Simulation summary

According to transition-state theory on ωB97M-V//r2SCAN+rVV10, the reaction [C5H7O2]* + Hf(OiPr)4 → OiPr* + [C5H7O2]Hf(OiPr)3 (Hf(OiPr)4 = tetraisopropoxohafnium) at a full inhibitor layer of acetylacetone (enol) (bound by Hacac + NH2* → C5H7O2* + NH3; 3.4 per nm²), less one molecule per cell, on amorphous Si3N4 surface with 4.3 NH2 nm⁻² and 4.3 NH nm⁻² (1.16 nm² cell, gas at 10 Pa) (remark: not checked against measurements; crowded by its periodic images; its edge-sharing tetrahedra may be unusually reactive; one patch of a glass that a learned potential made; the slab has a lower form; with estimated vibrations) has a log10 of the net rate per site in s⁻¹ at 150 °C, ignoring competing reactions of -24.4, a log10 of the net rate per site in s⁻¹ at 250 °C, ignoring competing reactions of -20.9 and a log10 of the net rate per site in s⁻¹ at 350 °C, ignoring competing reactions of -18.6.
At the transition-state theory on r2SCAN+rVV10 level, the reaction [C2H3O2]* + Hf(NO3)4 → NO3* + [C2H3O2]Hf(NO3)3* at a full inhibitor layer of acetic acid (bound by AcOH → C2H3O2* + ½ H2; 7.6 per nm²) on clean ruthenium (0001) surface (1.57 nm² cell, gas at 10 Pa) (remark: not checked against measurements; a product has no bond to the surface, and might desorb; an inhibitor lifts off the surface, over an unknown barrier; an unconfirmed saddle; the adsorbed precursor is ionized, so this holds only at about one per cell; the product can fall back, so it assumes a further step that takes 1 s; with estimated vibrations) shows a log10 of the net rate per site in s⁻¹ at 150 °C, ignoring competing reactions of -0.7, a log10 of the net rate per site in s⁻¹ at 250 °C, ignoring competing reactions of -3.3 and a log10 of the net rate per site in s⁻¹ at 350 °C, ignoring competing reactions of -5.2.
According to transition-state theory on r2SCAN+rVV10, the reaction [C2H2N3]* + MoCl5 → Cl* + [C2H2N3]MoCl4 at a full inhibitor layer of 1,2,4-triazole (bound by triazole + OH* → C2H2N3* + H2O; 3.4 per nm²) on a-SiO2 slab with 4.1 surface OH per nm² (1.45 nm² cell, gas at 10 Pa) (remark: not checked against measurements; one patch of a glass that a learned potential made; the slab has a lower form; with estimated vibrations) has a log10 of the net rate per site in s⁻¹ at 250 °C, ignoring competing reactions of -0.8, a log10 of the net rate per site in s⁻¹ at 400 °C, ignoring competing reactions of -0.9 and a log10 of the net rate per site in s⁻¹ at 550 °C, ignoring competing reactions of -1.0.
At the transition-state theory on rev-vdW-DF2//r2SCAN+rVV10 level, the reaction [C4H12NSi]* + HfCp(NMe2)3 → NMe2* + [C4H12NSi]Hf(C5H5)(NMe2)2* (HfCp(NMe2)3 = (cyclopentadienyl)tris(dimethylamido)hafnium) at a full inhibitor layer of bis(dimethylamino)dimethylsilane (bound by SiMe2(NMe2)2 → SiC4H12N* + C2H6N*; 1.3 per nm²) on clean tungsten (110) surface (1.48 nm² cell, gas at 10 Pa) (remark: not checked against measurements; from a constrained structure, not a true saddle; the final products' energy is unknown; with estimated vibrations) shows a log10 of the net rate per site in s⁻¹ at 150 °C, ignoring competing reactions of -47.1, a log10 of the net rate per site in s⁻¹ at 250 °C, ignoring competing reactions of -39.4 and a log10 of the net rate per site in s⁻¹ at 350 °C, ignoring competing reactions of -34.2.
According to transition-state theory on optB88-vdW//r2SCAN+rVV10, the reaction Si-H* + Hf(NMe2)4 → Si-Hf(NMe2)3* + HNMe2 (Hf(NMe2)4 = tetrakis(dimethylamido)hafnium) at a full inhibitor layer of butylphosphonic acid (bound by BuPO3H2 + H* → PC4H10O3* + H2; 5.1 per nm²), less one molecule per cell, on Si(100)-(2×1), with one H on each dimer atom (1.18 nm² cell, gas at 10 Pa) (remark: not checked against measurements; a structure isn't fully relaxed; a surface atom is drawn up, over an unknown barrier; from a constrained structure, not a true saddle; its electronic state is in doubt; other bonds change too; the final products' energy is unknown; with estimated vibrations) has a log10 of the net rate per site in s⁻¹ at 150 °C, ignoring competing reactions of -75.7, a log10 of the net rate per site in s⁻¹ at 250 °C, ignoring competing reactions of -62.4 and a log10 of the net rate per site in s⁻¹ at 350 °C, ignoring competing reactions of -53.3.
At the transition-state theory on r2SCAN+rVV10 level, the reaction IiPr → C9H15N2* + H* (by C-H scission; IiPr = 1,3-diisopropylimidazol-2-ylidene) on clean copper (111) surface (1.48 nm² cell, gas at 10 Pa) (remark: this method missed its lab check on sticking probabilities; assumes that the H is carried off) shows a log10 of the net rate per site in s⁻¹ at 150 °C, ignoring competing reactions of -1.8, a log10 of the net rate per site in s⁻¹ at 250 °C, ignoring competing reactions of 0.9, a log10 of the net rate per site in s⁻¹ at 350 °C, ignoring competing reactions of 2.8 and a log10 of the net rate per site in s⁻¹ at 450 °C, ignoring competing reactions of 3.9.
According to transition-state theory on optB88-vdW//r2SCAN+rVV10, the reaction O-H* + HfCl4 → O-HfCl3* + HCl at a full inhibitor layer of (dimethylamino)trimethylsilane (bound by SiMe3(NMe2) + H* → SiC3H9* + C2H7N; 2.7 per nm²) on amorphous Al2O3 with 7.2 OH per nm² (1.11 nm² cell, gas at 10 Pa) (remark: not checked against measurements; one patch of a glass that a learned potential made; the slab has a lower form; with estimated vibrations) has a log10 of the net rate per site in s⁻¹ at 150 °C, ignoring competing reactions of 0.1, a log10 of the net rate per site in s⁻¹ at 250 °C, ignoring competing reactions of -0.2 and a log10 of the net rate per site in s⁻¹ at 350 °C, ignoring competing reactions of -0.4.
At the transition-state theory on rev-vdW-DF2//r2SCAN+rVV10 level, the reaction O-[C3H9Si]* + MoCl5 → O-MoCl4* + [C3H9Si]Cl at a full inhibitor layer of (dimethylamino)trimethylsilane (bound by SiMe3(NMe2) + H* → SiC3H9* + C2H7N; 2.5 per nm²) on a-HfO2 slab with 6.7 surface OH per nm² (1.19 nm² cell, gas at 10 Pa) (remark: not checked against measurements; an unconfirmed saddle; one patch of a glass that a learned potential made; other bonds change too; with estimated vibrations) shows a log10 of the net rate per site in s⁻¹ at 250 °C, ignoring competing reactions of -11.0, a log10 of the net rate per site in s⁻¹ at 400 °C, ignoring competing reactions of -9.0 and a log10 of the net rate per site in s⁻¹ at 550 °C, ignoring competing reactions of -7.7.
According to transition-state theory on optB88-vdW//r2SCAN+rVV10, the reaction BuCCH → C6H9* + H* (by C-H scission; BuCCH = 1-hexyne) on clean molybdenum (110) surface (1.12 nm² cell, gas at 10 Pa) (remark: r2SCAN+rVV10 missed its lab check on sticking probabilities; assumes that the H is carried off) has a log10 of the net rate per site in s⁻¹ at 150 °C, ignoring competing reactions of 1.6, a log10 of the net rate per site in s⁻¹ at 250 °C, ignoring competing reactions of 3.7, a log10 of the net rate per site in s⁻¹ at 350 °C, ignoring competing reactions of 4.3 and a log10 of the net rate per site in s⁻¹ at 450 °C, ignoring competing reactions of 4.3.
According to transition-state theory on rev-vdW-DF2//r2SCAN+rVV10, the reaction [C4H9O3P]H* + Hf(NMe2)4 → [C4H9O3P]Hf(NMe2)3* + HNMe2 (Hf(NMe2)4 = tetrakis(dimethylamido)hafnium) at a full inhibitor layer of butylphosphonic acid (bound by BuPO3H2 + OH* → PC4H10O3* + H2O; 5.6 per nm²), less one molecule per cell, on OH-covered Cu2O(100) (5.6 bridging OH per nm²), a model for native Cu oxide (1.43 nm² cell, gas at 10 Pa) (remark: not checked against measurements; a higher saddle may lie on the way; a surface atom is drawn up, over an unknown barrier; from a constrained structure, not a true saddle; includes a rearrangement of the surface; its electronic state is in doubt; other bonds change too; the reference layer relaxed to a lower form; the top may be a constrained point on the way into the layer; with estimated vibrations) has a log10 of the net rate per site in s⁻¹ at 150 °C, ignoring competing reactions of -28.5, a log10 of the net rate per site in s⁻¹ at 250 °C, ignoring competing reactions of -24.1 and a log10 of the net rate per site in s⁻¹ at 350 °C, ignoring competing reactions of -21.1.